Relaxed structures from a DFT study of these cases:
- a Si vacancy with added 4 H near the interface of Si3N4 on Si(001)
- a Si vacancy near the interface of Si3N4 on Si(001)

They can include metastable forms and reference structures, such as a clean host or a free molecule. Learned potentials proposed many of the starting structures, and made any amorphous part.

A periodic cell (H22N72Si162, charge +2), relaxed in r2SCAN:
256
Lattice="11.5491 0 0 0 11.5491 0 0.5542 0.4135 28.1478" pbc="T T T"
N 6.867 3.533 0.033
N 11.408 5.03 0.11
Si 6.566 8.954 0.059
N 6.561 10.643 0.133
H 0.107 5.998 0.278
N 4.043 3.932 0.477
N 4.162 0.225 0.587
Si 9.721 0.458 0.806
Si 9.926 4.561 0.989
Si 9.723 8.47 0.98
Si 2.486 3.456 1.156
Si 5.648 3.797 1.22
Si 2.555 11.517 1.247
Si 2.817 7.721 1.327
Si 5.651 11.416 1.423
Si 5.212 7.832 1.551
Si 9.973 2.371 2.223
Si 2.13 5.66 2.347
Si 9.773 6.394 2.385
Si 5.891 5.807 2.51
Si 9.637 10.206 2.492
Si 6.001 1.917 2.582
Si 2.169 9.63 2.58
Si 2.275 1.802 2.716
Si 5.721 9.674 2.935
Si 8.045 2.158 3.725
Si 0.192 6.051 3.7
Si 0.208 2.143 3.789
Si 7.878 6.048 3.772
Si 0.106 9.879 3.764
Si 3.973 5.767 3.889
Si 7.829 9.845 3.954
Si 4.157 1.925 4.059
Si 3.844 9.729 4.222
Si 0.191 4.105 5.107
Si 7.936 4.076 5.113
Si 0.176 7.924 5.137
Si 0.173 0.218 5.189
Si 7.901 0.267 5.222
Si 7.859 7.883 5.241
Si 4.056 3.923 5.303
Si 3.958 7.691 5.32
Si 4.011 0.115 5.493
Si 9.838 4.049 6.505
Si 9.819 7.855 6.542
Si 9.818 0.17 6.589
Si 2.071 4.023 6.558
Si 6.032 4.026 6.559
Si 2.028 7.841 6.608
Si 5.941 7.834 6.598
Si 2.018 0.195 6.682
Si 6.021 0.178 6.676
Si 9.822 2.139 7.9
Si 2.063 5.924 7.95
Si 9.828 5.943 7.915
Si 9.816 9.763 7.938
Si 2.046 2.144 7.977
Si 5.984 2.136 7.969
Si 5.978 5.926 7.958
Si 2.075 9.763 7.966
Si 5.98 9.753 7.967
Si 4.016 2.143 9.282
Si 7.922 2.133 9.294
Si 11.692 2.14 9.334
Si 4.016 5.949 9.275
Si 7.916 5.941 9.293
Si 11.718 5.92 9.32
Si 7.898 9.735 9.325
Si 11.723 9.736 9.338
Si 4.028 9.767 9.294
Si 4.029 0.175 10.582
Si 7.902 0.176 10.593
Si 11.724 0.166 10.609
Si 7.897 4.047 10.678
Si 11.718 4.049 10.721
Si 4.007 4.057 10.662
Si 4.024 7.84 10.682
Si 7.892 7.817 10.714
Si 11.736 7.807 10.723
Si 2.111 0.195 11.937
Si 5.962 0.21 11.912
Si 5.942 4.074 11.999
Si 9.818 11.669 11.961
Si 2.114 4.067 12.068
Si 9.801 4.061 12.069
Si 2.122 7.812 12.098
Si 5.943 7.8 12.06
Si 9.816 7.777 12.09
Si 6.018 9.831 13.231
Si 2.165 2.092 13.324
Si 5.908 2.131 13.278
Si 9.794 2.052 13.263
Si 2.089 9.842 13.3
Si 9.804 9.762 13.347
Si 5.901 5.888 13.517
Si 2.142 5.912 13.57
Si 9.777 5.91 13.557
Si 7.854 2.012 14.543
Si 4.086 9.94 14.503
Si 11.76 2.06 14.591
Si 4.053 2.231 14.743
Si 7.878 9.716 14.676
Si 11.752 9.751 14.729
Si 7.803 5.832 14.909
Si 11.735 5.894 14.915
Si 4.046 5.863 15.054
Si 4.167 0.25 15.931
Si 4.156 8.132 15.906
Si 7.858 11.692 15.92
Si 11.357 11.747 15.869
Si 7.843 3.739 16.084
Si 11.687 3.825 16.097
Si 7.759 7.85 16.146
Si 11.761 7.9 16.207
H 2.85 0.31 16.647
Si 3.988 3.813 16.568
H 9.631 9.78 17.116
Si 9.644 0.737 17.348
Si 9.773 3.2 17.297
Si 2.324 8.349 17.262
Si 9.71 8.294 17.327
Si 6.04 11.681 17.398
Si 5.881 8.486 17.458
H 1.661 10.682 17.503
Si 6.152 3.212 17.655
Si 1.777 3.463 17.74
H 2.147 1.166 18.113
N 2.108 10.054 18.179
N 5.957 10.105 18.185
H 3.062 10.413 18.276
N 6.264 1.528 18.459
N 1.583 1.877 18.562
N 2.749 7.325 18.556
N 5.633 7.332 18.726
H 6.381 6.649 18.819
N 9.783 4.028 18.883
N 6.625 4.322 18.955
N 1.279 4.643 18.961
H 11.572 7.235 18.953
H 6.578 10.055 19.001
Si 4.177 6.773 19.425
N 11.146 9.909 19.397
Si 9.939 11.18 19.448
N 3.987 5.053 19.46
Si 1.352 7.304 19.588
Si 9.812 8.723 19.627
Si 8.204 4.074 19.688
Si 11.299 4.295 19.786
Si 1.211 10.14 19.848
Si 0.787 1.433 20.078
Si 6.416 1.671 20.235
Si 5.347 4.267 20.208
N 8.78 10.099 20.156
N 10.691 0.889 20.265
Si 2.436 4.89 20.316
N 1.707 8.74 20.533
H 10.064 1.634 20.562
N 7.818 2.62 20.622
N 5.091 2.671 20.702
N 0.498 2.985 20.686
N 1.643 11.555 20.746
N 1.743 6.345 20.888
H 4.032 10.242 20.893
N 9.289 7.771 20.986
N 8.374 5.057 21.097
H 6.105 8.581 21.147
N 4.172 7.153 21.186
N 10.931 5.103 21.295
N 5.999 0.547 21.519
H 6.525 5.743 21.619
Si 2.61 7.73 21.563
Si 8.355 9.22 21.627
N 5.772 5.069 21.678
Si 9.574 6.165 21.702
N 6.63 9.221 21.741
N 3.087 4.362 21.839
N 3.999 10.385 21.902
Si 8.291 3.594 22.009
Si 11.241 3.526 22.081
Si 4.887 1.783 22.176
Si 4.288 5.682 22.239
Si 2.671 11.469 22.248
Si 5.713 10.565 22.321
N 3.167 1.569 22.376
N 9.782 2.783 22.383
H 11.602 8.836 22.595
H 11.019 11.599 22.814
Si 2.502 3.1 22.868
N 11.313 7.982 23.061
N 2.42 8.087 23.136
N 0.817 3.043 23.235
N 8.976 9.545 23.244
N 9.284 6.431 23.428
N 7.993 3.815 23.718
N 5.443 2.031 23.825
N 2.093 10.835 23.804
N 10.895 11.53 23.823
N 8.226 0.948 23.861
Si 9.105 2.419 23.915
N 4.22 5.946 23.932
Si 1.11 7.429 23.95
Si 9.825 8.088 23.855
N 6.062 10.822 24.021
N 1.358 5.786 24.105
Si 9.233 11.088 24.195
H 4.442 7.92 24.264
Si 2.677 9.249 24.345
N 3.085 3.526 24.396
Si 6.594 0.883 24.46
Si 8.389 5.335 24.495
H 0.6 5.282 24.561
N 4.312 8.826 24.705
Si 2.825 5.202 24.767
Si 0.802 11.544 24.787
Si 11.983 2.744 24.862
N 7.041 6.309 24.896
Si 5.498 5.642 25.038
N 10.276 2.518 25.083
Si 4.473 2.796 25.087
N 1.412 8.434 25.342
Si 5.569 9.767 25.311
N 1.3 1.486 25.543
N 10.102 8.399 25.572
N 5.244 4.139 25.805
N 11.948 4.085 25.92
N 8.814 10.841 25.866
N 9.118 4.897 26.019
N 6.583 1.013 26.2
N 11.895 10.713 26.156
N 3.931 1.729 26.326
Si 10.304 3.731 26.263
N 6.988 8.844 26.294
Si 11.67 9.036 26.28
Si 8.824 9.229 26.37
N 2.816 5.339 26.503
Si 6.77 7.08 26.46
N 4.751 10.581 26.535
N 5.194 6.521 26.584
Si 5.044 0.635 27.015
Si 2.313 1.716 26.953
H 4.048 10.037 27.018
Si 8.009 11.943 27.044
Si 4.445 5.063 27.087
Si 1.42 4.575 27.178
H 10.245 3.26 27.644
Si 8.587 5.09 27.692
N 7.793 6.589 27.703
Si 12.006 11.076 27.837
N 9.044 1.331 27.911
N 2.061 3.179 27.951
H 2.99 8.317 28.044
N 11.612 9.248 28.042
N 2.044 11.882 28.006
H 7.76 2.979 28.122
H 8.388 7.318 28.088
N 8.848 9.006 28.079

A periodic cell (H22N72Si162, charge +2), relaxed in r2SCAN:
256
Lattice="11.5491 0 0 0 11.5491 0 0.5542 0.4135 28.1478" pbc="T T T"
N 6.874 3.538 0.037
Si 6.566 8.958 0.035
N 11.424 5.013 0.13
N 6.579 10.648 0.141
H 0.088 5.997 0.251
N 4.045 3.918 0.479
N 4.166 0.221 0.588
Si 9.731 0.443 0.796
Si 9.93 4.55 0.979
Si 9.723 8.469 0.956
Si 2.488 3.44 1.146
Si 5.649 3.796 1.217
Si 2.557 11.517 1.238
Si 2.818 7.721 1.323
Si 5.656 11.414 1.417
Si 5.217 7.836 1.54
Si 9.969 2.358 2.238
Si 2.132 5.661 2.35
Si 9.771 6.392 2.391
Si 5.887 5.809 2.509
Si 9.638 10.184 2.504
Si 6.004 1.916 2.587
Si 2.164 9.624 2.583
Si 2.274 1.8 2.722
Si 5.719 9.666 2.938
Si 8.043 2.154 3.737
Si 0.192 6.042 3.698
Si 0.211 2.138 3.795
Si 7.877 6.045 3.773
Si 0.102 9.877 3.769
Si 3.973 5.763 3.89
Si 7.821 9.849 3.96
Si 4.157 1.924 4.059
Si 3.837 9.737 4.22
Si 0.189 4.103 5.121
Si 7.935 4.075 5.124
Si 0.172 7.919 5.147
Si 0.17 0.216 5.203
Si 7.902 0.266 5.238
Si 7.859 7.88 5.248
Si 4.051 3.919 5.309
Si 3.962 7.69 5.319
Si 4.011 0.112 5.502
Si 9.838 4.046 6.518
Si 9.816 0.17 6.603
Si 2.072 4.021 6.569
Si 6.028 4.022 6.562
Si 2.027 7.849 6.61
Si 5.936 7.838 6.599
Si 9.815 7.856 6.551
Si 2.017 0.197 6.691
Si 6.018 0.176 6.685
Si 9.821 2.137 7.918
Si 9.826 5.94 7.927
Si 2.047 2.143 7.99
Si 5.981 2.133 7.978
Si 2.068 5.928 7.955
Si 5.968 5.923 7.952
Si 2.079 9.767 7.977
Si 5.979 9.751 7.976
Si 9.817 9.765 7.953
Si 4.017 2.143 9.293
Si 7.916 2.133 9.306
Si 11.693 2.138 9.347
Si 7.9 5.943 9.284
Si 11.721 5.928 9.329
Si 4.017 5.954 9.282
Si 7.893 9.731 9.332
Si 4.028 9.764 9.305
Si 11.722 9.737 9.35
Si 4.027 0.174 10.593
Si 7.898 0.17 10.599
Si 11.728 0.167 10.626
Si 4.007 4.06 10.668
Si 7.884 4.057 10.675
Si 11.729 4.051 10.728
Si 4.027 7.84 10.694
Si 7.888 7.804 10.71
Si 11.744 7.812 10.737
Si 5.958 0.207 11.922
Si 2.114 0.19 11.956
Si 5.937 4.079 12.011
Si 9.805 11.663 11.964
Si 2.124 4.066 12.084
Si 9.791 4.075 12.051
Si 2.131 7.817 12.117
Si 5.945 7.802 12.071
Si 9.804 7.773 12.085
Si 9.796 2.074 13.232
Si 6.019 9.83 13.249
Si 2.155 2.091 13.343
Si 5.902 2.13 13.286
Si 9.814 9.739 13.337
Si 2.083 9.842 13.327
Si 5.903 5.893 13.53
Si 2.149 5.914 13.584
Si 9.797 5.906 13.556
Si 7.859 2.017 14.531
Si 4.089 9.937 14.535
Si 11.714 2.061 14.554
Si 7.888 9.719 14.679
Si 11.714 9.75 14.715
Si 4.053 2.204 14.766
Si 7.82 5.834 14.91
Si 11.75 5.904 14.942
Si 4.053 5.885 15.081
Si 7.944 11.707 15.916
Si 11.539 11.75 15.931
Si 4.256 0.234 15.977
Si 4.157 8.147 15.953
Si 7.87 3.738 16.078
Si 11.708 3.809 16.088
Si 7.8 7.847 16.146
Si 11.838 7.921 16.218
Si 4 3.813 16.566
H 1.267 0.338 16.656
H 3.098 0.295 16.887
H 9.641 9.779 17.108
Si 9.714 0.709 17.326
Si 9.799 3.177 17.299
Si 9.763 8.296 17.322
Si 2.378 8.503 17.373
Si 6.141 11.675 17.383
Si 5.923 8.492 17.468
H 1.863 10.736 17.581
Si 6.176 3.205 17.652
Si 1.799 3.446 17.757
H 2.279 1.184 18.246
N 2.128 10.007 18.237
N 6.118 10.102 18.159
N 6.307 1.531 18.453
N 1.674 1.901 18.631
N 2.762 7.326 18.567
N 5.65 7.34 18.736
H 6.397 6.659 18.847
N 9.795 4.02 18.884
H 6.788 10.051 18.938
N 6.638 4.32 18.951
N 1.286 4.64 18.953
H 11.582 7.223 18.953
Si 4.181 6.783 19.422
N 4 5.055 19.462
N 11.149 9.916 19.466
Si 9.965 11.185 19.453
Si 1.36 7.309 19.59
Si 9.838 8.741 19.628
Si 8.216 4.074 19.684
Si 11.312 4.299 19.785
Si 1.282 10.128 19.769
Si 0.813 1.433 20.1
N 8.768 10.111 20.142
Si 6.431 1.67 20.229
Si 5.357 4.268 20.202
N 10.704 0.913 20.261
Si 2.444 4.886 20.308
H 10.072 1.681 20.464
N 7.826 2.625 20.63
N 1.672 8.73 20.567
N 5.1 2.669 20.692
N 0.506 2.996 20.699
N 1.641 11.546 20.755
N 1.75 6.333 20.887
H 4.019 10.231 20.881
N 9.295 7.783 20.989
N 8.377 5.065 21.092
H 6.119 8.611 21.105
N 4.18 7.148 21.194
N 10.931 5.112 21.293
N 6.007 0.551 21.52
H 6.521 5.749 21.611
Si 2.611 7.727 21.554
Si 8.355 9.231 21.608
N 5.781 5.061 21.681
Si 9.575 6.175 21.689
N 6.632 9.216 21.745
N 3.094 4.358 21.841
N 4 10.383 21.892
Si 8.288 3.607 22.008
Si 11.242 3.539 22.08
Si 4.884 1.782 22.161
Si 4.293 5.681 22.23
Si 2.662 11.463 22.219
Si 5.709 10.564 22.302
N 3.168 1.566 22.38
N 9.781 2.808 22.398
H 11.611 8.76 22.482
H 11.029 11.59 22.806
Si 2.501 3.097 22.861
N 11.319 7.979 23.06
N 2.434 8.07 23.139
N 0.814 3.051 23.243
N 8.975 9.554 23.239
N 9.276 6.439 23.423
N 7.983 3.824 23.724
N 5.443 2.031 23.82
Si 9.826 8.097 23.831
N 2.099 10.832 23.802
N 10.898 11.54 23.817
N 8.226 0.952 23.863
Si 9.1 2.429 23.914
N 4.223 5.938 23.934
Si 1.115 7.427 23.94
N 6.059 10.822 24.015
N 1.357 5.784 24.114
Si 9.237 11.092 24.178
H 4.444 7.924 24.262
Si 2.677 9.247 24.329
Si 6.593 0.883 24.445
N 3.081 3.52 24.4
H 0.591 5.276 24.545
Si 8.387 5.345 24.483
N 4.31 8.823 24.717
Si 2.826 5.197 24.759
Si 0.807 11.537 24.772
Si 11.975 2.738 24.86
N 7.038 6.312 24.903
Si 5.497 5.637 25.034
N 10.265 2.514 25.094
Si 4.474 2.793 25.075
N 1.416 8.428 25.34
Si 5.566 9.772 25.297
N 1.294 1.481 25.545
N 10.104 8.397 25.561
N 5.248 4.132 25.807
N 11.941 4.074 25.933
N 8.823 10.844 25.862
N 9.118 4.911 26.018
N 11.898 10.71 26.149
N 6.588 1.01 26.197
N 3.934 1.725 26.325
Si 10.295 3.736 26.258
N 6.992 8.845 26.298
Si 11.671 9.03 26.259
Si 8.83 9.229 26.353
N 2.818 5.329 26.505
Si 6.766 7.079 26.459
N 4.772 10.573 26.55
N 5.195 6.514 26.595
Si 2.314 1.71 26.938
Si 5.049 0.633 27.005
H 4.032 10.043 26.991
Si 8.016 11.942 27.028
Si 4.447 5.053 27.081
Si 1.424 4.566 27.174
H 10.21 3.284 27.653
Si 8.585 5.101 27.682
N 7.786 6.594 27.715
Si 12.014 11.062 27.822
N 9.05 1.324 27.919
N 2.064 3.169 27.952
H 2.983 8.312 28.044
N 11.617 9.24 28.034
N 2.044 11.879 28.006
H 7.754 2.982 28.106
H 8.392 7.323 28.081
N 8.852 9.009 28.069

A periodic cell (H22N72Si162, charge +1, net moment 1 μB), relaxed in r2SCAN:
256
Lattice="11.5491 0 0 0 11.5491 0 0.5542 0.4135 28.1478" pbc="T T T"
N 6.869 3.534 0.032
Si 6.564 8.953 0.037
N 11.413 5.019 0.115
N 6.569 10.642 0.132
H 0.102 5.992 0.267
N 4.042 3.922 0.474
N 4.162 0.219 0.581
Si 9.724 0.449 0.796
Si 9.924 4.556 0.979
Si 9.72 8.468 0.962
Si 2.485 3.446 1.146
Si 5.646 3.794 1.214
Si 2.553 11.515 1.237
Si 2.816 7.72 1.322
Si 5.652 11.412 1.414
Si 5.213 7.833 1.54
Si 9.967 2.363 2.226
Si 2.129 5.66 2.345
Si 9.77 6.392 2.384
Si 5.886 5.807 2.506
Si 9.634 10.193 2.494
Si 5.999 1.914 2.58
Si 2.163 9.627 2.577
Si 2.27 1.798 2.713
Si 5.717 9.669 2.932
Si 8.039 2.156 3.729
Si 0.189 6.047 3.696
Si 0.206 2.141 3.788
Si 7.874 6.047 3.77
Si 0.101 9.879 3.765
Si 3.969 5.766 3.886
Si 7.822 9.849 3.955
Si 4.151 1.924 4.054
Si 3.838 9.735 4.218
Si 0.186 4.104 5.11
Si 7.931 4.076 5.116
Si 0.17 7.921 5.141
Si 0.167 0.218 5.195
Si 7.897 0.268 5.23
Si 7.855 7.883 5.242
Si 4.048 3.92 5.301
Si 3.956 7.693 5.316
Si 4.007 0.115 5.496
Si 9.833 4.05 6.51
Si 9.813 7.858 6.546
Si 9.812 0.174 6.598
Si 2.066 4.024 6.561
Si 6.022 4.024 6.555
Si 2.024 7.848 6.607
Si 5.933 7.838 6.596
Si 2.014 0.199 6.686
Si 6.014 0.181 6.682
Si 9.816 2.143 7.912
Si 5.967 5.925 7.948
Si 9.822 5.942 7.92
Si 9.812 9.766 7.946
Si 2.041 2.147 7.985
Si 5.978 2.14 7.976
Si 2.061 5.928 7.95
Si 2.072 9.767 7.972
Si 5.975 9.754 7.971
Si 4.011 2.15 9.29
Si 7.913 2.141 9.305
Si 11.687 2.144 9.344
Si 7.897 5.941 9.28
Si 11.716 5.928 9.325
Si 4.011 5.955 9.276
Si 7.889 9.736 9.329
Si 11.718 9.741 9.347
Si 4.023 9.771 9.301
Si 4.021 0.18 10.59
Si 7.895 0.178 10.596
Si 11.719 0.171 10.622
Si 4.002 4.067 10.668
Si 7.889 4.064 10.683
Si 11.72 4.056 10.73
Si 4.018 7.843 10.688
Si 7.881 7.804 10.703
Si 11.733 7.812 10.732
Si 5.954 0.213 11.917
Si 2.107 0.199 11.951
Si 5.933 4.087 12.008
Si 9.799 11.669 11.963
Si 2.115 4.076 12.084
Si 9.794 4.074 12.069
Si 2.121 7.825 12.11
Si 5.939 7.805 12.063
Si 9.793 7.773 12.079
Si 6.009 9.833 13.239
Si 2.152 2.099 13.342
Si 5.905 2.138 13.281
Si 9.808 2.069 13.251
Si 9.796 9.739 13.328
Si 2.071 9.849 13.32
Si 5.893 5.902 13.532
Si 2.139 5.926 13.586
Si 9.795 5.918 13.569
Si 7.859 2.02 14.529
Si 4.079 9.948 14.516
Si 11.729 2.052 14.579
Si 7.875 9.723 14.672
Si 11.694 9.767 14.697
Si 4.054 2.224 14.752
Si 7.809 5.839 14.908
Si 11.749 5.934 14.959
Si 4.039 5.902 15.083
Si 7.905 11.709 15.916
Si 4.223 0.249 15.953
Si 4.124 8.172 15.957
Si 11.542 11.734 15.953
Si 7.86 3.743 16.076
Si 11.699 3.824 16.083
Si 7.772 7.853 16.146
Si 11.822 7.97 16.233
Si 3.989 3.821 16.564
H 2.994 0.271 16.773
H 1.213 11.688 16.763
H 9.597 9.787 17.113
Si 9.69 0.712 17.303
Si 9.791 3.179 17.29
Si 9.735 8.303 17.312
Si 2.353 8.547 17.385
Si 6.102 11.685 17.372
Si 5.895 8.5 17.459
Si 6.163 3.215 17.645
Si 1.782 3.445 17.743
H 2.035 1.125 18.077
N 6.058 10.114 18.167
N 2.205 10.061 18.282
H 3.055 10.611 18.25
N 6.284 1.538 18.449
N 1.619 1.892 18.593
N 2.723 7.318 18.558
N 5.619 7.348 18.729
H 6.365 6.665 18.836
N 9.792 4.015 18.88
N 6.633 4.326 18.949
H 6.741 10.064 18.932
N 1.283 4.627 18.956
H 11.541 7.185 18.969
Si 4.151 6.786 19.413
N 11.175 9.9 19.382
Si 9.978 11.174 19.407
N 3.992 5.056 19.458
Si 1.328 7.295 19.59
Si 9.856 8.728 19.611
Si 8.212 4.073 19.677
Si 11.308 4.283 19.781
Si 1.288 10.131 19.767
Si 0.805 1.422 20.082
N 8.803 10.1 20.133
Si 6.423 1.675 20.22
Si 5.354 4.277 20.198
N 10.706 0.881 20.256
Si 2.44 4.88 20.304
H 10.069 1.642 20.471
N 7.822 2.623 20.62
N 1.602 8.715 20.589
N 5.101 2.679 20.697
N 0.505 2.979 20.694
N 1.648 11.544 20.753
N 1.735 6.32 20.884
H 4.013 10.195 20.892
N 9.313 7.776 20.983
N 8.375 5.061 21.088
H 6.139 8.632 21.067
N 4.154 7.154 21.186
N 10.929 5.096 21.293
N 6.003 0.553 21.512
H 6.515 5.764 21.607
Si 2.579 7.718 21.551
Si 8.374 9.23 21.594
N 5.774 5.078 21.674
Si 9.578 6.167 21.686
N 6.646 9.225 21.724
N 3.091 4.357 21.838
N 4.002 10.378 21.897
Si 8.291 3.599 22
Si 11.242 3.523 22.075
Si 4.886 1.785 22.16
Si 4.282 5.689 22.224
Si 2.664 11.463 22.219
Si 5.716 10.565 22.294
N 3.17 1.565 22.379
N 9.78 2.792 22.389
H 11.611 8.729 22.458
H 11.029 11.58 22.803
Si 2.501 3.095 22.858
N 11.319 7.972 23.067
N 2.429 8.066 23.14
N 0.814 3.045 23.24
N 8.977 9.55 23.232
N 9.272 6.434 23.418
N 7.986 3.818 23.715
N 5.444 2.029 23.819
Si 9.824 8.092 23.83
N 2.098 10.831 23.8
N 10.897 11.536 23.813
N 8.225 0.947 23.859
Si 9.099 2.422 23.908
N 4.218 5.938 23.929
Si 1.113 7.425 23.947
N 6.062 10.817 24.007
N 1.355 5.781 24.114
Si 9.236 11.087 24.176
H 4.442 7.921 24.255
Si 2.676 9.244 24.327
Si 6.592 0.879 24.443
N 3.08 3.518 24.395
H 0.591 5.272 24.546
Si 8.385 5.339 24.479
N 4.309 8.819 24.71
Si 2.825 5.194 24.757
Si 0.805 11.535 24.771
Si 11.975 2.735 24.857
N 7.036 6.307 24.896
Si 5.494 5.636 25.029
N 10.266 2.511 25.086
Si 4.472 2.791 25.074
N 1.415 8.428 25.343
Si 5.566 9.769 25.292
N 1.294 1.479 25.541
N 10.102 8.394 25.559
N 5.245 4.132 25.802
N 11.94 4.072 25.927
N 8.819 10.838 25.857
N 9.115 4.903 26.012
N 11.893 10.71 26.147
N 6.584 1.006 26.192
N 3.932 1.724 26.322
Si 10.294 3.73 26.254
N 6.989 8.841 26.291
Si 11.669 9.031 26.262
Si 8.827 9.225 26.353
N 2.815 5.328 26.501
Si 6.765 7.076 26.453
N 4.763 10.574 26.536
N 5.192 6.513 26.587
Si 2.312 1.71 26.939
Si 5.045 0.63 27.003
H 4.035 10.038 26.989
Si 8.011 11.937 27.027
Si 4.444 5.054 27.078
Si 1.42 4.566 27.171
H 10.215 3.271 27.643
Si 8.584 5.093 27.679
N 7.786 6.588 27.704
Si 12.008 11.067 27.822
N 9.043 1.322 27.91
N 2.061 3.17 27.948
H 2.985 8.316 28.041
N 11.611 9.243 28.033
N 2.043 11.877 28
H 7.756 2.978 28.111
H 8.388 7.318 28.077
N 8.848 9.004 28.067
